interfacial Co in the Rh(111)/bcc-Ta(110) coincidence-lattice supercell (area per solute 0.75 nm², surface cell ratio 6:5, relative rotation 19.5°, residual Ta strain -0.4% / -2.4%) was studied in r2SCAN (remark: not checked against measurements; an idealized interface, with no sites tried inside the Ta; the host has moments that may be an artifact; the conductor would break within itself first), where its free-surface segregation energy from a substitutional site in bulk Rh (negative if bound) (solute on the Rh fracture surface) equals -0.25 eV. Mo segregant at the Ta-terminated Rh(111)/WC-type TaN(0001) coincidence interface (1 solute per 1.00 nm², 16:13 surface unit cell match, twist angle 13.9°, TaN strain 1.5% and 1.5%) was studied in r2SCAN (remark: not checked against measurements; an idealized interface, with no sites tried inside the TaN; the host has moments that may be an artifact; the conductor would break within itself first), where its free-surface segregation energy from a substitutional site in bulk Rh (negative if bound) (solute on the Rh fracture surface) equals -0.29 eV.